Compound; Space group; Method; Result; experimental value
MoBC; P63mc; DFT-r2SCAN; "mass density 7.42 g cm⁻³; energy relative to competing phases 282 meV atom⁻¹; E_coh 6.55 eV per atom; DOS at the Fermi level 0.38 per eV per atom"; -
Ca2YP; P4/nmm; DFT-r2SCAN; "mass density 2.49 g cm⁻³; energy relative to competing phases 39 meV atom⁻¹; E_coh 3.81 eV per atom; DOS at the Fermi level 0.63 per eV per atom"; -
YTiGe; Pnma; DFT-PBEsol; "mass density 5.71 g cm⁻³; energy relative to competing phases 70 meV atom⁻¹; DOS at the Fermi level 1.07 per eV per atom"; -
Zn3O2(CO3); C2; r2SCAN+rVV10; "mass density 4.16 g cm⁻³; energy relative to competing phases 204 meV atom⁻¹; E_coh 4.44 eV per atom"; -
ScAl2N3; Cmc21; DFT-r2SCAN; "mass density 3.39 g cm⁻³; energy relative to competing phases 119 meV atom⁻¹; E_coh 5.96 eV per atom"; -
Fe3IrO6; R-3; DFT-r2SCAN; "mass density 7.16 g cm⁻³; energy relative to competing phases 105 meV atom⁻¹; E_coh 5.19 eV per atom"; -
Cr2GaGe; I4/mcm; DFT-r2SCAN; "mass density 6.69 g cm⁻³; energy relative to competing phases 128 meV atom⁻¹; E_coh 3.37 eV per atom; DOS at the Fermi level 0.46 per eV per atom"; -
Mg2AlNbO6; R3; DFT-r2SCAN; "mass density 4.33 g cm⁻³; energy relative to competing phases 66 meV atom⁻¹; E_coh 6.07 eV per atom"; -
HoCCl6; P-1; r2SCAN+rVV10; "mass density 3.43 g cm⁻³; energy relative to competing phases 12 meV atom⁻¹"; -
Tl2MoO6; C2/c; DFT-r2SCAN; "mass density 8.46 g cm⁻³; energy relative to competing phases 16 meV atom⁻¹; E_coh 4.33 eV per atom"; -
MoN; P63/mmc; DFT-r2SCAN; "mass density 9.14 g cm⁻³; E_coh 5.50 eV per atom; DOS at the Fermi level 0.448 per eV per atom"; MoN (hexagonal): density 9.18 g/cm³ (theoretical density)
MgNi2GeO5; Imma; r2SCAN+U; mass density 5.43 g cm⁻³; -